Computed values

optB88-vdW predicts that Ni3Co2Si10 [I4/mmm, tetragonal] (-3% biaxial strain parallel to (001)) has an average DOS within approximately ±0.4 eV of the Fermi level of 0.216 states/eV per atom.
r2SCAN meta-GGA predicts that NbLiP3O10H [C2, monoclinic] (lattice fixed to that of LiVP3O10H) (remark: doubtful) has an average DOS within approximately ±0.4 eV of the Fermi level of 0.432 states/eV per atom.
DFT (PBE) gives In2Au4Rb [I4/mcm, tetragonal] (ε_[001] = +1.6%, uniaxial) (remark: doubtful) an average DOS within approximately ±0.4 eV of the Fermi level of 0.370 states/eV per atom and a strain energy per atom of 2.342 meV atom⁻¹.
DFT (PBE) predicts that Sb [Cmce, orthorhombic] (at 2 gigapascals) has an average DOS within approximately ±0.4 eV of the Fermi level of 0.337 states/eV per atom.